With rev-vdW-DF2, we obtain for the reaction Sc(CH3NC(CH3)NCH2)(Me-amd)2* → Sc(Me-amd)2* + CH3NC(CH3)NCH2* on Sc/Si-terminated ScSi(010) (axes c < a < b) (Me-amd: N,N'-dimethylacetamidinate) (remark: this method missed its lab check; the program warned about an electronic state) an activation barrier from the adsorbed reactant of 0.78 eV. Calculations on the reaction HCOOH* → COOH* + H* on Ru(0001) precovered with 1.3 PhEt per nm² (1.59 nm² cell, PhEt: ethylbenzene) with RPBE//rev-vdW-DF2 yield an activation barrier from the adsorbed reactant of 0.87 eV and a reverse activation barrier from the separately adsorbed products of 1.67 eV. Calculations on the reaction CHC* → C2* + H* on Mo(111) with RPBE//rev-vdW-DF2 yield an activation barrier from the adsorbed reactant of 0.45 eV. With RPBE//rev-vdW-DF2, we obtain for AlH₂(N(CH₃)₃)* → AlH(N(CH₃)₃)* + H* on Al-terminated Al₃Ti(110) an activation barrier from the adsorbed reactant of 0.51 eV. With r²SCAN+rVV10//rev-vdW-DF2, we obtain for the reaction CF3C(O)2CHC(CF3)O* → hfac* + O* on Rh(211) (hfac: hexafluoroacetylacetonate) (remark: the same calculation in rev-vdW-DF2 missed its lab check; the slab's lower magnetic state isn't used) an activation barrier from the adsorbed reactant of 0.62 eV. With optB88-vdW//rev-vdW-DF2, we obtain for the reaction Ru(C6H6)* → Ru* + C6H6* on Ru/Si-terminated CsCl-type RuSi(110) (remark: the same calculation in rev-vdW-DF2 missed its lab check; only an estimate, as no saddle converged) an activation barrier from the adsorbed reactant of 1.67 eV. With optB88-vdW//rev-vdW-DF2, we obtain for the surface reaction cyclo[CCCH₂CH₂CH(O)CCHCH₂](a) → CCHCH₂CCCH₂CH₂CHO(a) on the Ir(211) facet (remark: the same calculation in rev-vdW-DF2 missed its lab check) an activation barrier from the adsorbed reactant of 0.88 eV. With RPBE//rev-vdW-DF2, we obtain for the reaction CH3NCNCH2* → CH3NCN* + CH2* on Si-terminated CoSi2(111) an activation barrier from the adsorbed reactant of 1.05 eV. Calculations on the reaction Al(Me-amd)I2* → AlI2* + Me-amd* on Al-terminated θ-CuAl2(001) (Me-amd: N,N'-dimethylacetamidinate) with RPBE//rev-vdW-DF2 (remark: only an estimate, as no saddle converged; the top lies below the separated reactants or products) yield an activation barrier from the adsorbed reactant of -0.15 eV and an energy of the transition state relative to the gas-phase reactant of -0.21 eV. With optB88-vdW//rev-vdW-DF2, we obtain for the reaction Al(CH2CHCH2)(C2H5)2* → Al(C2H5)2* + CH2CHCH2* on Al/Ni-terminated NiAl(110) (remark: the same calculation in rev-vdW-DF2 missed its lab check) an activation barrier from the adsorbed reactant of 0.17 eV and an energy of the transition state relative to the gas-phase reactant of -1.30 eV. Calculations on the reaction Al(CH₃CH(CH₂)CH₃)* → Al* + CH₃CH(CH₂)CH₃* on Al/Sc-terminated Al₃Sc(111) with rev-vdW-DF2 (remark: this method missed its lab check) yield an activation barrier from the adsorbed reactant of 1.19 eV. Calculations on CH* -> C* + H* on Si-terminated TaSi₂(10-12) with r²SCAN+rVV10//rev-vdW-DF2 (remark: the same calculation in rev-vdW-DF2 missed its lab check; the surface itself rearranges) yield an activation barrier from the adsorbed reactant of 1.59 eV. With r²SCAN+rVV10//rev-vdW-DF2, we obtain for the MoSi₂(10-11) surface reaction MoO₂Cl* → MoO₂* + Cl* (hexagonal crystal structure, Si-terminated slab) (remark: the same calculation in rev-vdW-DF2 missed its lab check) an activation barrier from the adsorbed reactant of 0.66 eV. With RPBE//rev-vdW-DF2, we obtain for cyclo[CH(SiCl₃)CHCHCHCH]* → Cp(ads) + SiCl₃* on the Si-terminated (10-12) surface of NbSi₂ an activation barrier from the adsorbed reactant of 1.84 eV and an energy of the transition state relative to the gas-phase reactant of 1.81 eV. Calculations on CH₃CH(CH₂)O(ads) → CH₃CH(CH)O(ads) + H(ads) on C54-TiSi₂(131) (Si/Ti termination, a < b < c) with rev-vdW-DF2 (remark: this method missed its lab check) yield an activation barrier from the adsorbed reactant of 0.92 eV. With optB88-vdW//rev-vdW-DF2, we obtain for cleavage of a bond to H in BHN(C(CH₃)(NCH₃))(CH₃)* forming BN(C(CH₃)(NCH₃))(CH₃)* and H* on copper (111) (remark: the same calculation in rev-vdW-DF2 missed its lab check) an activation barrier from the adsorbed reactant of 0.39 eV. With rev-vdW-DF2, we obtain for the reaction AlH2(acac)* → AlH(acac)* + H* on Al-terminated RuAl(100) (acac: acetylacetonate) (remark: this method missed its lab check) an activation barrier from the adsorbed reactant of 0.65 eV and an energy of the transition state relative to the gas-phase reactant of -2.28 eV. Calculations on SiH₃SiH₂* dissociation into SiH₃* and SiH₂* on Ni(111) with RPBE//rev-vdW-DF2 (remark: the path may rise further; a lower path, on which other bonds change too, may exist; only an estimate, as no saddle converged; further bonds break past the saddle) yield an activation barrier from the adsorbed reactant of 0.76 eV. With r²SCAN+rVV10//rev-vdW-DF2, we obtain for Br atom transfer from adsorbed Al(CH₃)₃Br to the Al-terminated Al₃Ta(110) surface, leaving Al(CH₃)₃* (remark: the same calculation in rev-vdW-DF2 missed its lab check; only an estimate, as no saddle converged) an activation barrier from the adsorbed reactant of 0.33 eV. Calculations on the reaction Ni(Me-amd)2* → Ni(CH3NC(CH3)NCH2)(Me-amd)* + H* on Ni/Si-terminated NiSi(111) (Me-amd: N,N'-dimethylacetamidinate) with r²SCAN+rVV10//rev-vdW-DF2 (remark: the same calculation in rev-vdW-DF2 missed its lab check) yield an activation barrier from the adsorbed reactant of 1.48 eV and an energy of the transition state relative to the gas-phase reactant of -3.86 eV. With RPBE//rev-vdW-DF2, we obtain for the reaction cyclo[C(CH2CH3)(SiH2)CHCHCHCH]* → (EtCp)* + SiH2* on Si-terminated IrSi(011) (axes b < a < c) an activation barrier from the adsorbed reactant of 1.05 eV. With r²SCAN+rVV10//rev-vdW-DF2, we obtain for the reaction SiCl4* → SiCl3* + Cl* on Co(0001) (remark: the same calculation in rev-vdW-DF2 missed its lab check; DFT didn't follow the whole path) an activation barrier from the adsorbed reactant of 0.43 eV and an energy of the transition state relative to the gas-phase reactant of -0.11 eV. With optB88-vdW//rev-vdW-DF2, we obtain for Mo(NH)Br₄* → MoBr₄* + NH* on the Mo/N-terminated β-Mo₂N(001) surface (remark: the same calculation in rev-vdW-DF2 missed its lab check; further bonds break past the saddle) an activation barrier from the adsorbed reactant of 0.96 eV. With r²SCAN+rVV10//rev-vdW-DF2, we obtain for the elementary step SiH₃SiH₂* → SiH₃* + SiH₂* on the Co/Si termination of CoSi(100) in the presence of 12.8 preadsorbed Si atoms/nm² (cell cross-section 1.17 nm^2) (remark: the same calculation in rev-vdW-DF2 missed its lab check on clean surfaces' barriers; the slab's lower magnetic state isn't used) an activation barrier from the adsorbed reactant of 0.97 eV, a reverse activation barrier from the separately adsorbed products of 1.24 eV and an energy of the transition state less that on the clean surface, both relative to the gas of 2.86 eV. With RPBE//rev-vdW-DF2, we obtain for CHOH(ads) → CH(ads) + OH(ads) on δ-Ni₂Si(100) with Ni termination, axes b < a < c an activation barrier from the adsorbed reactant of 0.99 eV. Calculations on the reaction SiBrN(CH3)2* → SiN(CH3)2* + Br* on Si-terminated tetragonal WSi2(112) with r²SCAN+rVV10//rev-vdW-DF2 (remark: the same calculation in rev-vdW-DF2 missed its lab check) yield an activation barrier from the adsorbed reactant of 0.33 eV. Calculations on the fragmentation CH₂NH₂(a) → CH₂(a) + NH₂(a) on (10-11)-oriented ε-TaN with nitrogen termination with rev-vdW-DF2 (remark: this method missed its lab check) yield an activation barrier from the adsorbed reactant of 1.02 eV.